Calculated properties

4H-silicon carbide (P6_3mc, No. 186), sulfur–silicon defect pair (S_C–Si_C), 4H polytype, charge +2, C1 symmetry, local vibrational mode: the 2nd highest of 3, in a phonon gap; DFT (r2SCAN); fractional contribution of the defect's silicon atom to the kinetic energy of the mode 0.46; modal kinetic energy fraction (one Si at 2.14 Å from the defect Si) 0.28; modal kinetic energy fraction (one Si at 2.15 Å from the defect Si) 0.10; angle between the c axis and the displacement of the defect Si atom 54 degrees
wurtzite GaN (P63mc), Si on Ga's site next to a vacancy of Ga, charge -1, C1 symmetry, local vibrational mode: the 4th highest of 6 found about its light atoms, in a phonon gap; DFT (r2SCAN) (remark: the defect has a further local mode, which wasn't calculated); modal KE fraction (N neighbour, 1.69 Å from defect Si) 0.35; fractional contribution of the defect's silicon atom to the kinetic energy of the mode 0.22; modal KE fraction (N neighbour, 1.80 Å from defect Si) 0.10; modal KE fraction (N neighbour, 1.79 Å from defect Si) 0.08; fraction of the mode's kinetic energy on a nearby Ga atom (larger contribution of 2 such atoms) 0.07; squared amplitude of the normalized mass-weighted eigenvector on a nearby Ga atom (smaller value of 2 such atoms) 0.07
zinc blende indium phosphide (F-43m, No. 216), interstitial phosphorus, charge +1, Cs symmetry, local vibrational mode: the 6th highest of 7 found about its light atoms, mostly of atoms other than the defect's P, in a phonon gap; DFT (r2SCAN); kinetic-energy fraction of the mode carried by the higher-contributing of 2 P atoms 2.23 Å from the defect's P 0.39; fraction of the mode's kinetic energy on a P atom 2.23 Å from the defect P (smaller fraction of 2 such atoms) 0.38; fraction of the mode's kinetic energy on a nearby In atom (larger contribution of 2 such atoms) 0.07; squared amplitude of the normalized mass-weighted eigenvector on a nearby In atom (smaller value of 2 such atoms) 0.06; fractional contribution of the defect's phosphorus atom to the kinetic energy of the mode 0.02
diamond-cubic Ge (Fd-3m), Be on Ge's site, at the measured lattice, charge -2, Td symmetry, local vibrational mode: the only one, 3-fold degenerate; DFT (r2SCAN); fractional contribution of the defect's beryllium atom to the kinetic energy of the mode 0.93
bixbyite yttrium oxide, silicon–silicon defect pair (Si_Y–Si_Y), charge +2, C1 symmetry, local vibrational mode: the 6th highest of 8, mainly a stretch of O-Si; DFT (r2SCAN); mode kinetic energy fraction on O at 1.69 Å from the defect Si atom (higher value of 2 such neighbors) 0.54; E_kin(atom)/E_kin(mode) for the other of the two Si atoms in the defect 0.31; fractional contribution of one of the defect's two silicon atoms to the kinetic energy of the mode 0.03; modal KE fraction (O neighbour, 1.66 Å from defect Si) 0.03; fraction of the mode's kinetic energy on an O atom 1.69 Å from the defect's Si (smaller fraction of 2 such atoms) 0.02; angular deviation from ⟨111⟩ of the motion of the other atom of the defect's silicon pair 18 degrees
c-boron nitride, hydrogen–hydrogen defect pair (H_i–H_i), charge 0, C3v symmetry, local vibrational mode: the highest of 3, mainly a stretch of N-H; DFT (r2SCAN); fraction of the mode's kinetic energy on the defect H atom nearest to N 0.95; modal KE fraction (N neighbour, 0.99 Å from defect H) 0.05; angle relative to ⟨111⟩ at which the defect's hydrogen closest to nitrogen vibrates 1 degrees
cubic gallium phosphide, magnesium–hydrogen defect pair (Mg_Ga–H_i), charge 0, Cs symmetry, local vibrational mode: the 3rd highest of 6; DFT (r2SCAN) (remark: the cell may be too small); fractional contribution of the defect's magnesium atom to the kinetic energy of the mode 0.47; higher of the kinetic energy distribution (KED) fractions for the 2 phosphorus atoms 2.39 Å from the defect's magnesium 0.20; kinetic energy fraction of the mode localized on the smaller contributor of the 2 P neighbors at 2.39 Å from the defect Mg 0.20; fractional contribution of the defect's hydrogen atom to the kinetic energy of the mode 0.08; angular deviation from ⟨110⟩ of the motion of the magnesium atom in the defect 0 degrees
hexagonal lanthanum oxide (P-3m1, No. 164), silicon–hydrogen defect pair (Si_La–H_i), charge -2, C1 symmetry, local vibrational mode: the 4th highest of 5, mainly a stretch of O-Si; DFT (r2SCAN) (remark: the structure may be metastable in r2SCAN); modal KE fraction (O neighbour, 1.71 Å from defect Si) 0.54; fractional contribution of the defect's silicon atom to the kinetic energy of the mode 0.30; fractional contribution of the defect's hydrogen atom to the kinetic energy of the mode 0.04; modal KE fraction (O neighbour, 1.72 Å from defect Si) 0.02; modal KE fraction (O neighbour, 1.81 Å from defect Si) 0.02; angle between the c axis and the displacement of the defect Si atom 44 degrees